Calculated properties

crystal  space group  case  functional  result
MnMgSi  P4/nmm, tetragonal  uniaxial [001] strain of +1.2%  DFT-PBEsol  lattice constant a 3.775 Å; unit-cell parameter c 6.402 Å; density ρ 3.907 g/cm³; average nearest-neighbor distance ⟨dNN⟩ 2.501 Å; shortest bond length from Si to its first coordination sphere 2.368 Å; longest Si–X distance (X = first-shell neighbor) 2.368 Å
Mg2VPt5B2  P4/mbm  -  DFT-PBE  lattice constant a 10.02 Å; unit-cell parameter c 2.793 Å
LiHTe  Pmc2_1, orthorhombic  -  DFT-PBEsol  lattice constant a 6.777 Å; unit cell dimension b 4.444 Å; unit-cell parameter c 8.883 Å; density ρ 3.365 g/cm³; average nearest-neighbor distance ⟨dNN⟩ 2.055 Å; shortest bond length from Li to its first coordination sphere 2.795 Å
Mo2W4Nb5Ta  I4mm, tetragonal  -  DFT-r2SCAN  lattice constant a 4.557 Å; unit-cell parameter c 19.38 Å; density ρ 12.98 g/cm³; average nearest-neighbor distance ⟨dNN⟩ 2.788 Å